{"compound": "isolated Mo adatom on Cu(100) under 3% biaxial tensile strain", "method": "transition-state theory on PBEsol with r²SCAN+rVV10's prefactor", "remark": "not checked against measurements", "rate per path of hopping in the easiest direction (25 °C) [s⁻¹]": 45, "rate per path of hopping in the easiest direction (100 °C) [s⁻¹]": 6600, "rate per path of hopping in the easiest direction (250 °C) [s⁻¹]": 2e+06, "rate per path of hopping in the easiest direction (400 °C) [s⁻¹]": 4.6e+07}